Formula; Space group; System; Method; Remark; Result
CoNi7Si8; P-1; interstitial P; r²SCAN; -; "volume change on inserting one P atom 18.3 Å³; change in total magnetic moment of the cell on adding one P atom 0.00 μB"
HfZrO4; P21/c; interstitial P; r²SCAN; -; "volume change on inserting one P atom 6.4 Å³; change in total magnetic moment of the cell on adding one P atom 1 μB"
CaBa₂O₃; P3̄m1; P in an interstitial position; r²SCAN; -; "volume change on inserting one P atom 51.3 Å³; change in total magnetic moment of the cell on adding one P atom 0.00 μB"
Zn₃N₂; Ia3̄; P in an interstitial position; r²SCAN; with one N atom pushed out of its site; volume change on inserting one P atom 25.6 Å³
AlNb₃C; Cmcm; P in an interstitial position; r²SCAN; with one C atom pushed out of its site; volume change on inserting one P atom 17.3 Å³
RuZr₃O; Cmcm; P in an interstitial position; r²SCAN; with one O atom pushed out of its site; volume change on inserting one P atom 24.7 Å³
Y2Ru2O7; Fd-3m; interstitial P; r²SCAN; -; "volume change on inserting one P atom 13.9 Å³; change in total magnetic moment of the cell on adding one P atom 0.53 μB"
AlCo₂Si₂; P3̄m1; P in an interstitial position; r²SCAN; with one Al atom pushed out of its site; volume change on inserting one P atom 6.3 Å³
Ti₂CN; R3̄m; P in an interstitial position; r²SCAN; -; "volume change on inserting one P atom 16.9 Å³; change in total magnetic moment of the cell on adding one P atom 0.00 μB"
Nb₈SrO₁₄; Pbam; P in an interstitial position; r²SCAN; -; "volume change on inserting one P atom 18.4 Å³; change in total magnetic moment of the cell on adding one P atom 0.00 μB"
tetragonal WSi₂; -; P in an interstitial position; r²SCAN; -; "volume change on inserting one P atom 20.5 Å³; change in total magnetic moment of the cell on adding one P atom 0.00 μB"
ScPdPt6; P4/mmm; interstitial P; r²SCAN; -; "volume change on inserting one P atom 21.6 Å³; change in total magnetic moment of the cell on adding one P atom 0.00 μB"